Formula & Space group & System & Theory & Remark & Result \\
\hline
AuCu3-type YSn$_3$ & Pm$\bar{3}$m & - & r2SCAN meta-GGA & - & r2SCAN resistivity of a square wire of width 8 nm at 300 K 39.7 μΩ·cm \\
Fe$_2$CoNi$_3$Pt$_3$ & C2 & - & r2SCAN meta-GGA & - & magnetic moment per atom 1.27 Bohr magnetons per atom \\
Ca5Bi2O5 & P4/mmm & - & r2SCAN, from the optical spectrum & - & Drude plasma frequency 5.15 eV \\
HgSnF$_6$ & R$\bar{3}$ & - & DD-r2SCANH with spin-orbit coupling & - & computed energy band gap 7.22 eV \\
BaLa$_3$LuSi$_3$O$_{13}$ (111) & P2$_1$ & - & r2SCAN meta-GGA & perhaps lowered by a distortion & surface energy γ 1.17 J/m2 \\
double perovskite Sr$_2$InSbO$_6$ & - & - & HSE06 hybrid DFT & - & formation enthalpy -2.22 eV per atom \\
MgB2C2 & Cmce & - & r2SCAN meta-GGA & - & lattice thermal conductivity along the a axis at 300 K from the Boltzmann transport equation with r2SCAN 29.90 W/(m K); phonon thermal conductivity along b at 300 K from r²SCAN Boltzmann transport calculations 34.83 W/(m K); lattice thermal conductivity along the c axis at 300 K (BTE, r2SCAN) 10.72 W/(m K); phonon mean free path at 50% cumulative lattice thermal conductivity at 300 K (BTE, r2SCAN) 19.7 nm; lattice contribution to the thermal conductivity at 300 K (directional average, single isotope per element, r2SCAN + BTE) 28.18 W/(m K); four-phonon scattering fraction for heat-carrying modes at 300 K from the Boltzmann transport equation with r2SCAN 3.8 % \\
CaGe$_2$S$_2$ & P$\bar{3}$m1 & - & DFT (PBEsol) & - & formation enthalpy -0.97 eV per atom \\
Rb4Hf4Ge3O16 & P1 & - & r2SCANh & - & volume per atom 20.8 Å³/atom \\
ordered Sn$_{0.5}$Ge$_{0.5}$Te (0001) & R3m & - & r2SCAN meta-GGA & - & surface energy γ 0.03 J/m2 \\
LiVO3 & R3c & - & r2SCAN, for one domain at 0 K & - & unsigned longitudinal piezoelectric modulus d in the c direction 8.4 pC/N \\
ScTi4Si2N8 & R-3m & - & r2SCAN meta-GGA & - & formation enthalpy -1.69 eV per atom \\
NaPtHg & F-43m & - & r2SCAN meta-GGA & - & bulk modulus B$_0$ 59 GPa \\
YAlTeO$_6$ & P$\bar{3}$1c & - & HSE06 hybrid DFT & - & computed energy band gap 5.71 eV \\
AgGaOS (210) & P2$_1$/c & - & r2SCAN meta-GGA & perhaps lowered by a distortion & surface energy γ 0.37 J/m2 \\
ordered W$_{0.75}$Mo$_{0.25}$ (211) & Pm$\bar{3}$n & - & r2SCAN+rVV10 & - & vacuum work function 4.52 eV \\
NaYSnTe$_3$ & Imm2 & - & HSE06 hybrid DFT & - & computed energy band gap 1.64 eV \\
MgZr$_4$N$_6$ & C2/m & temperature: 300 & r2SCAN meta-GGA & - & lattice thermal conductivity along the c axis at 300 K (BTE, r2SCAN) 7.24 W/(m K) \\
Ag$_2$ScInTe$_4$ & I$\bar{4}$2m & temperature: 300, bands: hse06, carriers: holes, doping: 19 & phonons at Γ and the response to a field (r2SCAN+rVV10) & - & relative permittivity ε$_r$ (static, AMSET input) 10.8; effective polar optical phonon energy 19 meV \\
TiNb2Se & P4/nmm & - & r2SCAN meta-GGA & - & formation enthalpy -0.64 eV per atom \\
sulvanite Cu$_3$VS$_4$ & P$\bar{4}$3m & temperature: 300, grain: 50, mass of: S, mass: 79.0 & Boltzmann equation in r2SCAN+rVV10, with S's mass set to 79 & - & r2SCAN Boltzmann-transport lattice thermal conductivity κ$_{lat}$ at 300 K, averaged over x, y and z, with the mass of one element artificially changed 8.23 W/(m K); phonon thermal conductivity κ$_{ph}$ in the highest-κ direction at 300 K, from the Boltzmann equation with r2SCAN and a modified mass for one element 8.23 W/(m K); smallest principal component of the lattice thermal conductivity tensor at 300 K from the Boltzmann transport equation with r²SCAN and a modified mass for one element 8.23 W/(m K); lattice thermal conductivity anisotropy κ$_{max}$/κ$_{min}$ at 300 K with one element's mass changed (BTE, r2SCAN) 1.00; orientationally averaged lattice thermal conductivity κ$_l$ at 300 K with monoisotopic elements and mass substitution on one species (Peierls–Boltzmann equation, r2SCAN) 8.31 W/(m K); mean fractional linewidth ⟨Γ/ω⟩ at T = 300 K from the phonon BTE (r2SCAN, one element assigned a different mass) 1.37 % \\
Ti$_2$CN & R$\bar{3}$m & - & r2SCAN meta-GGA & - & room-temperature resistivity 13.0 μΩ·cm \\
Y$_3$SbO$_3$ & Pnma & - & r2SCAN meta-GGA & - & volume per atom 18.6 Å³/atom \\
Ag$_2$AuIrS$_4$ (210) & Pbam & - & r2SCAN meta-GGA & may be polar & surface energy γ 0.71 J/m2 \\
La$_2$Pt$_2$O$_7$ & Fd$\bar{3}$m & - & HSE06 hybrid DFT & - & computed energy band gap 2.54 eV \\
ScTi$_2$B$_6$ (10$\bar{1}$1) & R$\bar{3}$m & - & r2SCAN meta-GGA & - & surface energy γ 3.41 J/m2 \\
Hf3Zr3Cu2Au & I4mm & - & r2SCAN meta-GGA & - & formation enthalpy -0.25 eV per atom \\
Hf$_4$Ni$_3$CuSn$_4$ & P$\bar{4}$3m & - & r2SCAN meta-GGA & - & D$_{calc}$ 10.50 g/cm³; formation energy ΔE$_{cp}$ relative to the most competing phases 12 meV/atom; cohesive energy per atom 5.28 eV per atom; density of states at the Fermi energy 0.26 per eV per atom \\
ZnGa$_2$GeN$_4$ & Pmn2$_1$ & temperature: 300 & Boltzmann equation in PET-MAD, on a structure that the potential relaxed and DFT didn't & - & relative weight of the Wigner coherence term in κ$_{lat}$ at 300 K (BTE with an ML interatomic potential) 0.25 %; four-phonon scattering fraction for heat-carrying phonons at 300 K (BTE, MLIP) 3.2 %; phonon mean free path at which the normalized cumulative κ$_L$ reaches 0.5 (BTE with an MLFF, T = 300 K) 504.6 nm; BTE-calculated a-axis lattice thermal conductivity κ$_L$ at T = 300 K using a machine learning potential (MLP) 89.96 W/(m K); bb component of the lattice thermal conductivity tensor at 300 K (BTE with MLIP force constants) 95.58 W/(m K); lattice contribution to the c-axis thermal conductivity at 300 K from Boltzmann transport theory with a machine learning potential (MLP) 91.20 W/(m K) \\
Nb$_3$C (120) & Pmmn & - & r2SCAN meta-GGA & - & surface energy γ 2.72 J/m2 \\
Nb$_3$Se$_2$ & I4/mmm & - & anisotropic Eliashberg theory in r2SCAN & - & anisotropic Migdal–Eliashberg critical temperature T$_c$ (r²SCAN, SOC-corrected where applicable) 0.4 K \\
RbNaAl2Te4 & C2/c & - & r2SCAN+rVV10 & - & volume per atom 34.8 Å³/atom \\